{"formula": "Mg2ZrIn5", "sg": "C222", "xc": "DFT (r2SCAN)", "ρ_calc [g/cc]": 6.343, "mean distance to the closest neighbouring atom [Å]": 3.021, "lattice parameter along the a axis [Å]": 6.181, "cell parameter along the b axis [Å]": 9.739, "c [Å]": 6.210, "average distance d_avg from Zr to the 12 nearest atoms [Å]": 3.199}